Simulation summary

Within PBEsol ΔSCF on r2SCAN+rVV10 geometries, a surface Al atom (bonded to 3 N and F; 1.8 Å below the adsorbate-free surface's top heavy atom; one of 2 alike) beside intact adsorbed MeOH on AlN(0001) with 0.75 F per top-layer Al atom (coverage 1.00 per nm²) (remark: its lab check passed, but had no case like this; the slab has an unscreened polarization field; the slab's own field lowers the top's lines by roughly 0.55 eV against the substrate's; a bond of the surface opens) is found to have a core-level Al 2p3/2 binding-energy shift (relative to the substrate's own line) of 0.96 eV.

Within r2SCAN ΔSCF on r2SCAN+rVV10 geometries, a surface Al atom (bonded to 6 O; 1.7 Å below the adsorbate-free surface's top heavy atom) beside reacted HCl (split into Cl (on Al) and H (on O)) on hydroxyl-terminated alpha-Al2O3(1-102) with 4.1 terminal and 4.1 bridging OH groups per square nanometer (coverage 0.82 per nm²) (remark: its lab check passed, but had no case like this; other products may be lower) is found to have a core-level Al 2p3/2 binding-energy shift (relative to the substrate's own line) of 0.24 eV, an initial-state part of the Al 2p3/2 shift (relative to the substrate's own line) of 0.00 eV and a final-state (screening) part of the Al 2p3/2 shift (relative to the substrate's own line) of 0.24 eV.

Within PBEsol ΔSCF on r2SCAN+rVV10 geometries, an Al atom (bonded to 3 C, and to F of the surface) of intact adsorbed AlMe3 on Si(100)-(2×1), with one F on each dimer atom (coverage 0.85 per nm²) (remark: not checked against measurements; at best metastable, as a reacted form is lower) is found to have a core-level Al 2p3/2 binding-energy shift (relative to Al bonded to 3 C in gaseous AlMe3) of -1.31 eV.